Computed values

According to ωB97M-V/SMD//B3LYP-D4, the second saddle point along the reaction path for Ga–P bond rupture by H3PO4 in water-solvated Ga(OH)2(H2O)-PH2 (cluster model for GaP) (4 further explicit waters, etchant at 1 mol/L, a path on which the metal first binds the new group; at this point: H transfer) has a Ga-P Wiberg bond order (bond to the leaving group) of 0.77, an intrinsic atomic orbital charge on the central Ga of 1.12 e and an intrinsic atomic orbital charge on the leaving P of 0.02 e.